Q: What does r²SCAN give for Ir2LuGe2 (space group I4/mmm, no. 139)?
A: The magnetic moment per atom is 0.0 μB/atom.

Q: What does HSE give for wadeite-type TiK2Si3O9?
A: The magnetic moment per atom is 0.0 μB/atom.